crystal  case  functional  remark  core-level C 1s binding-energy shift (relative to C bonded to 3 H and N in gaseous SiH(NMe2)3) [eV]  initial-state part of the C 1s shift (relative to C bonded to 3 H and N in gaseous SiH(NMe2)3) [eV]  final-state (screening) part of the C 1s shift (relative to C bonded to 3 H and N in gaseous SiH(NMe2)3) [eV]
OH-terminated amorphous SiO2 (4.1 OH nm⁻²)  C atom (in C2H7NSi; bonded to 3 H and N; one of 2 alike) of the adsorbed product of the step O-H* + O-SiH(NMe2)2* → (O)2SiH(NMe2)* + HNMe2 (earlier: SiH(NMe2)3 binds at O-H and loses NMe2 as HNMe2), adsorbed at an areal density of 0.69/nm²  r²SCAN ΔSCF on r²SCAN+rVV10 geometries  not checked against measurements; one small patch, and a learned potential made the glass; the surface is metastable, as it has a lower form; the product may have lower forms  0.33  0.72  -0.39